Calculated properties

Formula & Symmetry & Method & Result \\
\hline
Sc$_4$C$_3$ & I$\bar{4}$3d & r²SCAN & total magnetic moment per atom 0.0 μB per atom \\
Sb$_2$P$_3$Te$_9$ & P2$_1$/c & HSE06 & computed band gap E$_g$ 1.1 eV \\
AgGaTeS & Cc & r2SCANh & atomic volume 26 Å³/atom \\
CdAsP & Pna2$_1$ & Meep, on r2SCAN with the gap of HSE06 & polarization contrast ratio of the wire grid at a wavelength of 193 nm 21.4 dB; wire grid polariser transmission at 193 nm 32 % \\